Computed values

Compound, System, Theory, Remark, Infrared intensity per cell for polarization perpendicular to the surface [km/mol]
(101) surface of α-cristobalite SiO2 with 4.9 Q³ silanols/nm², "band of the bend of OH bonded to Si (mixed with the Si-O stretch of OH bonded to Si; motion of the slab's own bonds; the 3rd highest in wavenumber of 3 such; 2 modes per cell) at the reacting site before the step Hf-O-H* + TiCl4 → Hf-O-TiCl3* + HCl (earlier: HfCl4 binds at O-H and loses Cl as HCl, then H2O replaces the grafted group's Cl with OH, releasing HCl (three times)), 1.6 nm² cell", GGA-PBEsol, not checked against measurements, 71